Calculated properties

Calculations on BiInO3 (space group Pna21, No. 33) with HSE06+BSE yield a binding energy of the lowest Q = 0 exciton of 0.395 eV, a first bright exciton energy EX of 3.898 eV and an index of refraction at 589 nm (excitons included) of 2.578. With HSE06+BSE, we obtain for CsRbSe (space group F-43m) a binding energy of the lowest Q = 0 exciton of 0.578 eV and a first bright exciton energy EX of 2.479 eV. With HSE06+BSE, we obtain for Sr2MgTeO6 (space group C2/m, No. 12) a binding energy of the lowest Q = 0 exciton of 0.746 eV and an index of refraction at 589 nm (excitons included) of 1.926. Calculations on Fr2AgBiCl6 (space group Fm-3m, No. 225) with HSE06+BSE yield a binding energy of the lowest Q = 0 exciton of 0.724 eV, a first bright exciton energy EX of 3.352 eV and an index of refraction at 589 nm (excitons included) of 2.193. With HSE06+BSE, we obtain for ZrTiHf2O8 (space group C222, No. 21) a binding energy of the lowest Q = 0 exciton of 0.809 eV, a first bright exciton energy EX of 4.030 eV and an index of refraction at 589 nm (excitons included) of 2.134. Calculations on gamma-MgH2 (space group Pbcn, No. 60) (Pbcn starting configuration) with HSE06+BSE yield a binding energy of the lowest Q = 0 exciton of 0.445 eV and an index of refraction at 589 nm (excitons included) of 2.133. In the lab, MgH2 (P42/mnm) shows a refractive index of 1.95 (at 589 nm, middle principal value). With HSE06+BSE, we obtain for CNH6F (space group R3m, No. 160) (biaxial ε∥ = +1%, (0001) plane) a binding energy of the lowest Q = 0 exciton of 2.018 eV, a first bright exciton energy EX of 6.444 eV and an index of refraction at 589 nm (excitons included) of 1.498. Calculations on scheelite-type YAsO4 (space group I41/a, No. 88) with G0W0+BSE yield a binding energy of the lowest Q = 0 exciton of 0.985 eV, a first bright exciton energy EX of 6.611 eV and an index of refraction at 589 nm (excitons included) of 1.882.